| compound | symmetry | system | theory | result |
|---|---|---|---|---|
| tetragonal Sn2Mn | I4/mcm, No. 140 | Ta dopant on a Sn site, 1/16 substitution | r2SCAN | electronic density of states near the Fermi level (within about 0.4 eV) 0.585 states/eV per atom; spin polarization near the Fermi level -27.17 %; total spin magnetic moment of the cell 25.83 Bohr magnetons; largest on-site spin moment 3.752 Bohr magnetons |
| Y8RuIrSe6 | Immm | - | PBEsol | electronic density of states near the Fermi level (within about 0.4 eV) 0.575 states/eV per atom; alloy formation enthalpy from the Cmmm parent compounds Y4IrSe3 and Y4RuSe3 1.297 meV per atom |
| hexagonal Rh6SrSbAs3 | P-6m2, No. 187 | neutral interstitial Sr, supercell of 33 atoms | mBEEF | electronic density of states near the Fermi level (within about 0.4 eV) 0.458 states/eV per atom |
| Hf2Se3Te | C2/m | neutral Se vacancy (site 2 of 3), 24-atom cell | HISS | electronic density of states near the Fermi level (within about 0.4 eV) 0.148 states/eV per atom |